crystal; space group; functional; result
La2FeC2; Pnma; r2SCAN; occupied C 2p band centre relative to EF -3.17 eV
rubidium mercury neptunium sulfide (Rb₃HgNp₃S₈); C2/m; r2SCAN+rVV10; "occupied Np 5f band centre relative to EF -1.15 eV; electron occupation of the 3p subshell per sulfur atom 4.7; occupied S 3p band centre relative to EF -2.80 eV"
La₄GeAs₂; I4̄2d; r2SCAN+rVV10; "occupied Ge 4p band centre relative to EF -1.62 eV; electron occupation of the 4s subshell per arsenic atom 1.5; occupied As 4s band centre relative to EF -10.60 eV; electron occupation of the 4p subshell per arsenic atom 3.7; occupied As 4p band centre relative to EF -2.76 eV"
Bi₃Te₂Se; P3̄m1; r2SCAN+rVV10; "occupied Te 5p band centre relative to EF -2.92 eV; electron occupation of the 4p subshell per selenium atom 4.6; occupied Se 4p band centre relative to EF -3.21 eV"